DFT results

Compound	Symmetry	Method	Absorptive part of the interband relative permittivity at 0.5 eV	Absorptive part of the interband relative permittivity at 0.75 eV	Absorptive part of the interband relative permittivity at 1 eV	Absorptive part of the interband relative permittivity at 1.25 eV	Absorptive part of the interband relative permittivity at 1.5 eV	Absorptive part of the interband relative permittivity at 2 eV
hexagonal PrCuCd	P$\bar{6}$2m, #189	r²SCAN	89	50	35	18	17	19